DFT results

[r2SCAN + one-dimensional multiphonon theory with HSE06 coupling] hexagonal GaN, N monovacancy complexed with a substitutional Al impurity at the Ga site (VN–AlGa), net spin 1 μB at charge +2 and 0 μB at charge +1 (remark: one charge is never the lowest (negative U); the pair isn't bound at some charges; one charge would lose its carrier to a band; such values missed their lab check badly, and real capture can be far faster): hole capture cross section by direct multiphonon emission at 300 K for the defect in charge state +1 = 1.8e-23 cm²
[HISS + one-dimensional multiphonon theory with HSE06 coupling] beta-CSi, substitutional Mn impurity at the Si site (MnSi), net spin 3 μB at charge 0 and 4 μB at charge -1 (remark: the carrier changes its orbital on the way; from an extrapolated curve; other routes probably dominate; such values missed their lab check badly, and real capture can be far faster): hole capture cross section by direct multiphonon emission at 300 K for the defect in charge state -1 = 4.5e-22 cm²
[HISS + one-dimensional multiphonon theory with HSE06 coupling] sapphire (Al2O3), H interstitial complexed with a substitutional Si impurity at the Al site (H_i–Si_Al), net spin 1 μB at charge +1 and 0 μB at charge 0, in a metastable form at charge +1 (remark: one charge is never the lowest (negative U); such values missed their lab check badly, and real capture can be far faster): hole capture cross section by direct multiphonon emission at 300 K for the defect in charge state 0 = 1.8e-20 cm²
[HSE06 + one-dimensional multiphonon theory] wurtzite AlN (space group P6_3mc), substitutional Cr impurity at the Al site (CrAl), net spin 2 μB at charge +1 and 3 μB at charge 0 (remark: the carrier changes its orbital on the way; from an extrapolated curve; other routes probably dominate; such values missed their lab check badly, and real capture can be far faster): direct multiphonon-emission cross section for conduction-band electron capture at 300 K, q = +1 = 1.4e-24 cm², direct multiphonon-emission cross section for conduction-band electron capture at 150 K, q = +1 = 1.4e-24 cm², direct multiphonon-emission cross section for conduction-band electron capture at 450 K, q = +1 = 3.8e-24 cm², electron trapping coefficient at 300 K via direct multiphonon emission, trap charge state +1 prior to capture = 3e-17 cm³/s, Ea of the electron capture cross section around 300 K, defect initially in charge state +1 = 0.03 eV
[DD-r2SCAN + one-dimensional multiphonon theory with HSE06 coupling] zinc-blende SeZn, substitutional As impurity at the Se site (AsSe), net spin 0 μB at charge +1 and 1 μB at charge 0 (remark: one vibration describes it poorly; from an extrapolated curve; such values missed their lab check badly, and real capture can be far faster): hole capture cross section by direct multiphonon emission at 300 K for the defect in charge state 0 = 1.6e-14 cm²
[HSE06 + one-dimensional multiphonon theory] monoclinic Ga2O3, O monovacancy complexed with a substitutional C impurity at the O site (VO–CO), on the O site with 3 Ga neighbours at a mean 1.91 Å and the O site with 4 Ga neighbours at a mean 2.01 Å, net spin 1 μB at charge +1 and 0 μB at charge 0, in a metastable form at charge +1 (remark: one charge is never the lowest (negative U); other routes probably dominate; depends on where the coupling is taken; such values missed their lab check badly, and real capture can be far faster): direct multiphonon-emission cross section for conduction-band electron capture at 300 K, q = +1 = 2.4e-16 cm², direct multiphonon-emission cross section for conduction-band electron capture at 150 K, q = +1 = 3.1e-16 cm², direct multiphonon-emission cross section for conduction-band electron capture at 450 K, q = +1 = 2.1e-16 cm², electron trapping coefficient at 300 K via direct multiphonon emission, trap charge state +1 prior to capture = 5.3e-09 cm³/s, Ea of the electron capture cross section around 300 K, defect initially in charge state +1 = -0.01 eV
[DD-r2SCAN + one-dimensional multiphonon theory with HSE06 coupling] monoclinic O2Zr, substitutional Au impurity at the Zr site (AuZr), net spin 1 μB at charge -4 and 0 μB at charge -5 (remark: it has rearranged away from the named sites; one charge is never the lowest (negative U); an unsure charge correction; from an extrapolated curve; other routes probably dominate; the repulsion is overstated; such values missed their lab check badly, and real capture can be far faster): direct multiphonon-emission cross section for conduction-band electron capture at 300 K, q = -4 = 1.9e-22 cm²
[HISS + one-dimensional multiphonon theory with HSE06 coupling] anatase TiO2 (space group I41/amd), Co on Ti's site, net spin 1 μB at charge 0 and 2 μB at charge -1, in a metastable form at charge -1 (remark: the same atoms are lower as another defect; a lower electronic state was found; other routes probably dominate; depends on where the coupling is taken; such values missed their lab check badly, and real capture can be far faster): direct multiphonon-emission cross section for conduction-band electron capture at 300 K, q = 0 = 7.4e-24 cm²
[HSE06 + one-dimensional multiphonon theory] c-Si, C interstitial complexed with a substitutional N impurity (C_i–N_Si), net spin 0 μB at charge +1 and 1 μB at charge 0 (remark: the carrier changes its orbital on the way; such values missed their lab check badly, and real capture can be far faster): hole capture cross section by direct multiphonon emission at 300 K for the defect in charge state 0 = 2.3e-15 cm², hole capture cross section by direct multiphonon emission at 150 K for the defect in charge state 0 = 1.7e-15 cm², hole capture cross section by direct multiphonon emission at 450 K for the defect in charge state 0 = 2.7e-15 cm², Cp (300 K, direct multiphonon capture, defect charge q = 0 before capture) = 3.5e-08 cm³/s, thermal activation energy of σp near 300 K, hole capture by the defect in charge state 0 = 0.01 eV
[HISS + one-dimensional multiphonon theory with HSE06 coupling] m-HfO2, substitutional Zr impurity at the Hf site complexed with a substitutional La impurity at the Hf site (ZrHf–LaHf), net spin 1 μB at charge 0 and 0 μB at charge -1 (remark: the host also self-traps holes; near or past the s-wave limit, so it only shows fast capture; such values missed their lab check badly, and real capture can be far faster): hole capture cross section by direct multiphonon emission at 300 K for the defect in charge state -1 = 1.3e-13 cm²
[HSE06 + one-dimensional multiphonon theory] GaInO4Zn (space group P2/m), substitutional Sn impurity at the In site complexed with a substitutional Li impurity at the Zn site (SnIn–LiZn), with its cations ordered, on the In site with 6 O neighbours at a mean 2.19 Å, net spin 1 μB at charge +1 and 0 μB at charge 0, in a metastable form at charge +1 (remark: the pair isn't bound at some charges; the carrier changes its orbital on the way; other routes probably dominate; such values missed their lab check badly, and real capture can be far faster): direct multiphonon-emission cross section for conduction-band electron capture at 300 K, q = +1 = 3.7e-22 cm², direct multiphonon-emission cross section for conduction-band electron capture at 150 K, q = +1 = 1.3e-23 cm², direct multiphonon-emission cross section for conduction-band electron capture at 450 K, q = +1 = 4.9e-21 cm², electron trapping coefficient at 300 K via direct multiphonon emission, trap charge state +1 prior to capture = 8.6e-15 cm³/s, Ea of the electron capture cross section around 300 K, defect initially in charge state +1 = 0.16 eV
[r2SCAN + one-dimensional multiphonon theory with HSE06 coupling] tetragonal O3SrTi, substitutional Cd impurity at the Ti site (CdTi), net spin 1 μB at charge +1 and 0 μB at charge 0, in a metastable form at charge 0 (remark: one charge would lose its carrier to a band; depends on the cell's size; may include a distortion of the host itself; other routes probably dominate; such values missed their lab check badly, and real capture can be far faster): direct multiphonon-emission cross section for conduction-band electron capture at 300 K, q = +1 = 1.9e-19 cm²
[HSE06 + one-dimensional multiphonon theory] beta-N4Si3 (space group P6_3/m), substitutional P impurity at the Si site complexed with a substitutional Ge impurity at the Si site (PSi–GeSi), net spin 1 μB at charge -2 and 0 μB at charge -3 (remark: it has rearranged away from the named sites; one charge is never the lowest (negative U); the pair isn't bound at some charges; the repulsion is overstated; such values missed their lab check badly, and real capture can be far faster): direct multiphonon-emission cross section for conduction-band electron capture at 300 K, q = -2 = 1e-20 cm², direct multiphonon-emission cross section for conduction-band electron capture at 150 K, q = -2 = 3.6e-22 cm², direct multiphonon-emission cross section for conduction-band electron capture at 450 K, q = -2 = 4.6e-20 cm², electron trapping coefficient at 300 K via direct multiphonon emission, trap charge state -2 prior to capture = 1.4e-13 cm³/s, Ea of the electron capture cross section around 300 K, defect initially in charge state -2 = 0.11 eV
[DD-r2SCAN + one-dimensional multiphonon theory with HSE06 coupling] B4 OZn, substitutional Sb impurity at the Zn site (SbZn), net spin 0 μB at charge +3 and 1 μB at charge +2, in a metastable form at charge +2 (remark: one charge is never the lowest (negative U); from an extrapolated curve; near or past the s-wave limit, so it only shows fast capture; such values missed their lab check badly, and real capture can be far faster): direct multiphonon-emission cross section for conduction-band electron capture at 300 K, q = +3 = 1.2e-11 cm²
[r2SCAN + one-dimensional multiphonon theory with HSE06 coupling] rutile O2Sn, substitutional Co impurity at the Sn site (CoSn), net spin 1 μB at charge 0 and 2 μB at charge -1, in a metastable form at charge -1 (remark: a lower electronic state was found; other routes probably dominate; such values missed their lab check badly, and real capture can be far faster): hole capture cross section by direct multiphonon emission at 300 K for the defect in charge state -1 = 8.6e-19 cm²
[HISS + one-dimensional multiphonon theory with HSE06 coupling] rutile GeO2 (space group P4_2/mnm), substitutional Cd impurity at the Ge site (CdGe), net spin 2 μB at charge 0 and 1 μB at charge -1 (remark: other routes probably dominate; such values missed their lab check badly, and real capture can be far faster): hole capture cross section by direct multiphonon emission at 300 K for the defect in charge state -1 = 8.8e-22 cm²
[r2SCAN + one-dimensional multiphonon theory with HSE06 coupling] zinc-blende GaAs (space group F-43m), Rh on Ga's site, net spin 1 μB at charge +1 and 2 μB at charge 0 (remark: the spin is unsure; from an extrapolated curve; such values missed their lab check badly, and real capture can be far faster): hole capture cross section by direct multiphonon emission at 300 K for the defect in charge state 0 = 8.7e-16 cm²